Computed values

At the DFT (LDA) level, zinc blende ZnS with Mg on 25% of the cation sites (stress-free, one quasi-random Zn36Mg12S48 cell) (remark: not checked against measurements) shows a lattice constant a of 5.370 Å. According to DFT (LDA), TiO₂:La (rutile, 2 La_Ti + 1 V_O in 8 f.u.) (lowest-energy configuration found, (101) film coherently strained to MoO₂, space group P1, ideal rutile axes) (remark: not checked against measurements; the rutile cell is probably only metastable; the rutile cell is partly reconstructed; for one orientation of the dopants; the film keeps a shear from its dopants' order) has a lattice constant a of 4.896 Å, a lattice constant b of 4.827 Å and a lattice constant c of 3.137 Å. According to DFT (r2SCAN), AlN, layered hexagonal, buckling suppressed by constraint, cation-site dopants Zn (16.7%) and Zr (16.7%) (film constrained in plane to the (0001) net of the wurtzite phase, equibiaxial strain +2%, alloy modeled by one Al₃₂Zn₈Zr₈N₄₈ SQS) (remark: not checked against measurements) has a lattice constant a of 3.290 Å and a lattice constant c of 4.540 Å. According to r2SCAN+rVV10, rock-salt MgO with 4 Al for Mg and 2 Mg vacancies in 16 formula units (lowest arrangement found, stress-free, space group C2/m, pseudocubic axes a ≤ b ≤ c) (remark: not checked against measurements) has a lattice constant a of 4.107 Å, a lattice constant b of 4.121 Å, a lattice constant c of 4.133 Å, a volume per formula unit of 17.49 Å³ and a largest deviation of a cell angle from 90° of 0.1 degrees. According to DFT (PBEsol), rock salt ZnO with Hf on 4.17% of the cation sites and compensating vacancies on 4.17% of the cation sites (stress-free, one quasi-random Zn44Hf2O48 cell) (remark: not checked against measurements) has a lattice constant a of 4.272 Å. At the DFT (PBEsol) level, cubic zinc-blende ZnO with 8.33% of the cations substituted by Li and 8.33% by Al (zero stress, one Zn₄₀Li₄Al₄O₄₈ special quasirandom structure (SQS)) (remark: not checked against measurements) shows a lattice constant a of 4.513 Å. At the DFT (PBEsol) level, layered hexagonal (held flat) AlN with Mg on 8.33% of the cation sites and Zr on 8.33% of the cation sites (clamped to the wurtzite phase's (0001) plane at -3% biaxial strain, one quasi-random Al40Mg4Zr4N48 cell) (remark: not checked against measurements) shows a lattice constant a of 3.087 Å and a lattice constant c of 4.679 Å. According to DFT (PBEsol), rutile TiO2 with 1 Mg for Ti and 1 O vacancy in 8 formula units (lowest arrangement found, (110) film clamped to the lattice of MoO2, space group P1, the ideal rutile cell's axes a ≤ b) (remark: not checked against measurements; for one orientation of the dopants; the film keeps a shear from its dopants' order) has a lattice constant a of 4.787 Å, a lattice constant b of 4.799 Å and a lattice constant c of 2.774 Å. According to r2SCAN+rVV10, perovskite PbTiO3 ((111) film at +2% biaxial strain, space group Cm, pseudocubic axes a ≤ b ≤ c) (remark: not checked against measurements) has a lattice constant a of 3.979 Å, a lattice constant b of 3.979 Å, a lattice constant c of 4.076 Å, a volume per formula unit of 64.43 Å³, a mean bond angle at the anions that join octahedra of 166.8 degrees and a largest deviation of a cell angle from 90° of 2.5 degrees. According to DFT (r2SCAN), AlN, layered hexagonal, buckling suppressed by constraint, cation-site dopants Sr (8.33%) and Hf (8.33%) (zero stress, one Al₄₀Sr₄Hf₄N₄₈ special quasirandom structure (SQS)) (remark: not checked against measurements) has a lattice constant a of 3.409 Å and a lattice constant c of 4.352 Å. At the DFT (LDA) level, B3 (zinc blende) ZnO with 4.17% of the anion sites substituted by S (Zn₄₈O₄₆S₂ supercell, zero stress) (remark: not checked against measurements) shows a lattice constant a of 4.522 Å. At the DFT (r2SCAN) level, ZrO₂:Y (Pca2₁, 12.5% cation-site substitution, 3.12% of O sites vacant for charge balance) ((001) film, 0% epitaxial strain, one Zr₂₈Y₄O₆₂ SQS supercell) (remark: not checked against measurements; a more distorted form of the stress-free polar phase is lower) shows a lattice constant a of 5.298 Å, a lattice constant b of 5.112 Å and a lattice constant c of 5.166 Å. According to DFT (LDA), perovskite CaTiO3 with 3 Nd for Ca and 3 Al for Ti in 8 formula units (one quasi-random cell, stress-free, space group P1, pseudocubic axes a ≤ b ≤ c) (remark: not checked against measurements) has a lattice constant a of 3.747 Å, a lattice constant b of 3.757 Å, a lattice constant c of 3.763 Å and a volume per formula unit of 52.98 Å³. According to r2SCAN+rVV10, wurtzite ZnO with Ce on 4.17% of the cation sites and compensating vacancies on 4.17% of the cation sites (stress-free, one quasi-random Zn44Ce2O48 cell) (remark: not checked against measurements) has a lattice constant a of 3.217 Å and a lattice constant c of 5.230 Å. At the r2SCAN+rVV10 level, Al₀.₇₅Sc₀.₂₅N, layered hexagonal, buckling suppressed by constraint, cation-site dopants Mg (8.33%) and Si (8.33%) (zero stress, one Al₂₈Sc₁₂Si₄Mg₄N₄₈ special quasirandom structure (SQS)) (remark: not checked against measurements) shows a lattice constant a of 3.400 Å and a lattice constant c of 4.252 Å. According to r2SCAN+rVV10, a rocksalt (RS) AlN supercell with substitutional doping of 4.17 Si per 100 cations and 4.17 C per 100 anions (zero stress, one Al₄₆Si₂C₂N₄₆ special quasirandom structure (SQS)) (remark: not checked against measurements) has a lattice constant a of 4.036 Å. At the DFT (LDA) level, layered hexagonal (held flat) Al0.75Sc0.25N with Ca on 4.17% of the cation sites and Hf on 4.17% of the cation sites (stress-free, one quasi-random Al32Sc12Hf2Ca2N48 cell) (remark: not checked against measurements) shows a lattice constant a of 3.422 Å and a lattice constant c of 4.254 Å. According to r2SCAN+rVV10, SrTiO₃ (perovskite, 8 f.u. cell, 2 Nd in place of Sr, 2 Al in place of Ti) (one quasirandom supercell, relaxed to zero stress, Cm, pseudocubic axes chosen so that a ≤ b ≤ c) (remark: not checked against measurements) has a lattice constant a of 3.847 Å, a lattice constant b of 3.863 Å, a lattice constant c of 3.863 Å, a volume per formula unit of 57.40 Å³, a mean bond angle at the anions that join octahedra of 168.4 degrees and a largest deviation of a cell angle from 90° of 0.2 degrees. At the DFT (PBEsol) level, cubic CdS (space group F4̄3m) shows a lattice constant a of 5.825 Å. When it is measured, a = 5.832 Å (cubic, 300 K). According to DFT (r2SCAN), polar orthorhombic (Pca21) Hf0.75Zr0.25O2 with Sc on 12.5% of the cation sites and compensating vacancies on 3.12% of the O sites (stress-free, one quasi-random Hf21Zr7Sc4O62 cell) (remark: not checked against measurements) has a lattice constant a of 5.226 Å, a lattice constant b of 5.045 Å and a lattice constant c of 5.088 Å.